Simulation summary

crystal & symmetry & system & theory & remark & result \\
\hline
germanium & Fd-3m & under (111)[1-10] shear, all other stress components relaxed & PBEsol & not checked against measurements & engineering shear strain at the peak stress 22.5 % \\
perovskite SrTiO3 with 1 Zn for Ti and 1 O vacancy in 4 formula units & - & lowest arrangement found, stress-free, space group Cm, pseudocubic axes a ≤ b ≤ c & r2SCAN+rVV10 & not checked against measurements; its symmetry isn't settled; omits the quantum motion that keeps real SrTiO3 non-polar; includes local shifts around the defects & mean polar displacement of Ti along a 0.014 Å; mean polar displacement of Ti along b 0.000 Å; mean polar displacement of Ti along c 0.130 Å \\
a rearranged form of amorphous Si3N4 with NH2 and NH, after adsorbing 0.9 HCl per nm² & - & 1.16 nm² cell & r2SCAN+rVV10 & a rebuilt layer, which a real surface needn't reach; one patch of a glass that a learned potential made & highest occupied level of the slab's upper half (relative to vacuum) -4.96 eV; lowest unoccupied level of the slab's upper half (relative to vacuum) -0.87 eV \\
gas-phase dissociation BiMe → Bi + CH3 & - & - & CCSD(T)//ωB97X-D3(BJ) & not checked against measurements & bond dissociation energy at 0 K 1.65 eV \\
alpha-aluminium oxide & R-3c & fluorine-on-oxygen substitution, charge 0, spin 1/2, about C2 symmetry, nucleus: Al with 1 F at 1.78 Å and 5 O at 1.85 to 1.97 Å, 2.96 Å from the atom with the most spin, mean of 2 alike & r2SCAN on HSE06 geometries & this charge is never the stable one; the isotropic part lacks core polarization & isotropic ²⁷Al hyperfine coupling a 23.7 MHz; axial ²⁷Al hyperfine coupling b (A∥ = a + 2b) 1.49 MHz \\
a-In–Ga–Zn–O with cation ratio In:Ga:Zn = 1:3:6 & - & O atom (bonded to 1 Ga and 2 Zn; 2.66 Å from the defect) at interstitial H (charge -1; as a hydroxyl; nearest metals Zn at 2.5 Å, Ga at 2.5 Å, In at 2.6 Å, Zn at 2.6 Å and Zn at 2.9 Å) & LAK on r2SCAN geometries & such values missed their lab check; a learned potential made the glass; metals trap two of the electrons, and in HSE06 such forms are almost never as stable as charge +1; includes a lasting rearrangement of the glass & quadrupole coupling C_Q of ¹⁷O 4.18 MHz \\
a-TiO$_{2}$ with a surface OH coverage of 4.1 per nm² & - & reaction O-H* + MoCl5 → O-MoCl4* + HCl at a full inhibitor layer of 3-hexyne (bound by hexyne + H* → C6H11*; 2.7 per nm²), less one molecule per cell,, cell footprint 1.46 nm², gas pressure set to 10 Pa & transition-state theory on r2SCAN+rVV10 & not checked against measurements; an unconfirmed saddle; its electronic state is in doubt; one patch of a glass that a learned potential made; the separated products may be too high; with estimated vibrations & log10 of the net rate per site in s⁻¹, ignoring competing reactions (250 °C) 2.4; log10 of the net rate per site in s⁻¹, ignoring competing reactions (400 °C) 2.6; log10 of the net rate per site in s⁻¹, ignoring competing reactions (550 °C) 2.2 \\
Ge solute at the Σ7(21-30)[0001] STGB in hcp Ru & - & substituted for the most compressed Ru atom, one solute atom per 0.61 nm² of grain boundary & r2SCAN & this method missed its lab check & segregation energy from a substitutional site in bulk Ru (negative if bound) -1.00 eV \\